DFT results

N₂TaTi (I4₁/amd), neutral vacant nitrogen site, referenced to elemental N by PBEsol on rescaled r2SCAN geometries (remark: not checked against measurements; the real crystal is probably full of vacancies, unlike this ideal one) => defect formation energy 2.6 eV